Computed values

compound	method	remark	log₁₀ of the upper limit on doping in cm⁻³
SnSe, doped with 10^19 cm⁻³ K, grown at 400 °C with anion share 1 and 10^−2.5 bar of hydrogen, annealed at 275 °C	our DFT code (r²SCAN)	in holes, at the solubility limit	19.74
Ga-doped Ge (10^17.9 cm⁻³) grown at 750 °C	VASP (PBEsol with hybrid band edges)	in holes, at the solubility limit	20.54
WS2, doped with 10^20.7 cm⁻³ Nb, grown at 400 °C with anion share 0	our DFT code (r²SCAN)	in holes, at the solubility limit	18.85
crystal of ZnTe grown at anion share 0.27 and a temperature of 1000 °C, with phosphorus doping of 10^19.1 per cm³	our DFT code (r²SCAN)	in holes, at the solubility limit	20.39